Rb2K2BeAs2 in R-3m
functional: r2SCAN+rVV10
cell volume per atom: 35.8 Å^3/atom